{"formula": "1T-palladium diselenide", "case": "+1.5% shear strain between [0001] and [1-100]", "xc": "PET-OMat-S (machine-learned potential)", "strain energy per atom [meV per atom]": 0.048, "shear stress τ [GPa]": 0.120}